Computed values

PBEsol ΔSCF on r²SCAN+rVV10 geometries run on bare, unpassivated (100) TiN, Si atom (in Cl3Si; bonded to 3 Cl, and to Ti of the surface; one of 2 alike) of the adsorbed product of the step Si2Cl6 → SiCl3* + SiCl3* (SiCl3 = trichlorosilyl), 0.86 nm⁻² coverage (remark: its lab check passed, but had no case like this; the product may have lower forms) finished: Si 2p3/2 binding energy (referenced to the Fermi level, calibrated to one measured line) = 101.85 eV
PBEsol on HSE06 geometries run on beta-Ga2O3 (space group C2/m), (Be_Ga + Be_Ga) complex, charge -1, spin 1/2, on the Ga site with 4 O at a mean 1.84 Å and the Ga site with 4 O at a mean 1.84 Å, about Cs symmetry, nucleus: Ga with 4 O at 1.83 to 1.87 Å, 3.45 Å from the atom with the most spin, mean of 2 alike finished: e²qQ/h for ⁶⁹Ga = 18.1 MHz, site spin magnetisation (Voronoi-cell integration) = -0.001 electrons
optB86b-vdW on r²SCAN geometries run on hexagonal NbB2 (space group P6/mmm), interstitial Fe diffusion (remark: not checked against measurements) finished: barrier to migration parallel to the (001) plane = 1.91 eV, 3D migration barrier = 2.49 eV, solution energy at the highest saddle point, relative to bulk Fe = 6.72 eV, true interstitial energy above the ground-state configuration on a host lattice site = 1.79 eV, interstitial migration energy E_m along a path that never takes a substitutional site = 0.12 eV
transition-state theory on r²SCAN+rVV10 run on amorphous SiO2 surface with 4.1 OH groups per square nanometer, reaction O-H* + O-Sn(OMe)3* → (O)2Sn(OMe)2* + MeOH (later ligand exchange; following O-H* + Sn(OMe)4 → O-Sn(OMe)3* + MeOH; the grafted Sn is bonded to one O and one OH of the surface), 1.45 nm² supercell (remark: this method missed its lab check on barriers; one patch of a glass that a learned potential made; the products lie above the transition state) finished: log10 of the barrier-crossing rate constant (k in s⁻¹) at 100 °C = 6.9, log10 of the barrier-crossing rate constant (k in s⁻¹) at 200 °C = 8.1, log10 of the barrier-crossing rate constant (k in s⁻¹) at 300 °C = 8.9, log10 of the barrier-crossing rate constant (k in s⁻¹) at 400 °C = 9.5
B3LYP-D4/C-PCM with no outer waters run on aqueous [Cd(CH2N5)2(H2O)4], distorted octahedral, singlet, ligand bound by 2 ring N; ligand, in any protonation state: 5-aminotetrazolate finished: O–H distance for the bond involving the most positive hydrogen atom = 0.970 Å, ZPE = 535.5 kJ mol⁻¹, Cd coordination number = 6
DFT-LDA run on (Nd, Al) co-substituted perovskite CaTiO3 (6 Nd on Ca sites and 6 Al on Ti sites per 8 formula units), stress-free crystal modeled by one SQS with Pm symmetry, pseudocubic lattice constants a ≤ b ≤ c (remark: not checked against measurements) finished: lattice parameter a = 3.730 Å, b-axis lattice constant = 3.738 Å, c-axis lattice constant = 3.745 Å, volume per formula unit = 52.21 Å3, average cation–anion–cation bond angle between linked octahedra = 160.9 deg, maximum angular distortion of the unit cell from 90° = 0.1 deg
r²SCAN+rVV10 run on clean Si(001)-2×1, band of the antisymmetric Sn-H stretch of SnH3 bonded to Ge (one mode per cell) at the reacting site after the step SnH4(g) → SnH3* + H* (at neighbouring atoms of two dimers in one row (bare Ge and bare Ge)), 2.4 nm² cell (remark: the product may have lower forms) finished: d_avg of the bonds involved in the stretching mode = 1.706 Å, axial component of the bond's Cartesian interatomic force constant = 13.0 eV/Å²
r2SCAN meta-GGA run on amorphous Ni50Ta50 with one added In atom, initial guess: largest voids, structure relaxed, mean across sites (remark: not checked against measurements; a learned potential made the glass) finished: solution energy relative to bulk In = 1.10 eV, saddle-point energy of the lowest-barrier hop relative to bulk In = 2.90 eV
rev-vdW-DF2 run on 5-layer MoS2 with stacking sequence AbA-BcB-CbC-BaB-AcA, sites labeled bottom to top, uppercase for anions and lowercase for cations (remark: not checked against measurements; this method probably binds layers somewhat too strongly) finished: E_b per interface = 22.69 meV/Å^2
ωB97M-V/SMD//B3LYP-D4 with no outer waters run on aqueous conversion of [Ni(C3H4N2)2(OH)(H2O)3]⁺ (octahedral, triplet, ligand bound by 2 ring N, protonated at ring N ×2) to [Ni(C3H3N2)(C3H4N2)(H2O)4]⁺ (octahedral, triplet, ligand bound by 2 ring N, protonated at ring N), balanced by liquid water; ligand, in any protonation state: imidazole (remark: not checked against measurements) finished: change in standard Gibbs free energy at 25 °C = 0.7 kJ mol⁻¹
PBEsol on HSE06 geometries run on 3C-SiC (space group F-43m), Ir on Si's site, 3C polytype, charge 0, spin 1/2, about Cs symmetry, nucleus: C with 4 Si at 1.88 to 1.89 Å, 4.77 Å from the atom with the most spin, mean of 2 alike, the 4th highest in isotropic coupling's size of 4 such (remark: probably depends on the cell's size) finished: carbon-13 contact hyperfine coupling = 10.3 MHz, ¹³C anisotropic hyperfine parameter b (A∥ = a + 2b) = 0.49 MHz, site spin magnetisation (Voronoi-cell integration) = 0.007 electrons
HSE06 hybrid DFT run on SiO2 on (110) silicon, Si dangling bond (backed by three Si, a centre of the Pb family) with added F near the interface, 0.9 Å on the silicon side of interface no. 2 (remark: one site in one model; shallow levels aren't counted; a lower structure may be missing) finished: stable charge state throughout the Si band gap = 0.00 e
optB88-vdW on rev-vdW-DF2 geometries run on adsorbate-free rutile-type GeO2(110), ordered monolayer of the phosphonic acid C10H6F17O3P (R-PO(OH)2 → RPO3H* + H*, R = 1H,1H,2H,2H-perfluorodecyl, H* on a surface anion) (remark: this kind of calculation missed its lab check; sensitive to the slab's thickness; at one density or more, a proton has passed between the heads, so the equation gives their average form; at one density or more, protons moved, so the layer isn't quite the equation's product) finished: most stable coverage by energy per molecule (among 2.24, 2.8 and 3.74) = 2.80 molecules/nm²
transition-state theory with Eckart tunneling on r²SCAN-D4//ωB97X-D3(BJ) run on gas-phase protolysis of SiF(CH3)2(N(CH3)2) with HF to SiF2(CH3)(N(CH3)2) + CH4 (remark: the same calculation in ωB97M-V missed its lab check on rates) finished: log₁₀[k_∞(100 °C)/(cm³ molec⁻¹ s⁻¹)] = -27.8, log₁₀[k_∞(200 °C)/(cm³ molec⁻¹ s⁻¹)] = -24.8, log₁₀[k_∞(300 °C)/(cm³ molec⁻¹ s⁻¹)] = -22.8, log₁₀[k_∞(400 °C)/(cm³ molec⁻¹ s⁻¹)] = -21.4
PBEsol on HSE06 geometries run on m-ZrO2, (Mg_Zr + Ta_Zr) complex, charge -2, spin 1/2, about C1 symmetry, nucleus: Zr with 7 O at 2.06 to 2.28 Å, 3.45 Å from the atom with the most spin (remark: hardly checked against measurements for such a metal; the isotropic part is numerically unsure by about 3 MHz; the isotropic part lacks core polarization) finished: isotropic hyperfine parameter a for zirconium-91 = -12.9 MHz
r²SCAN+rVV10 run on O3 on the fully Ge–H terminated Ge(110) surface, molecular adsorption, coverage 0.74 nm⁻² (remark: the gap nearly closes, so it's sensitive to the cell and method; at best metastable, as a reacted form is lower in r2SCAN+rVV10) finished: closest nonbonded contact between adsorbate O and surface Ge = 2.89 Å, largest Δr(O–O) upon adsorption = 0.029 Å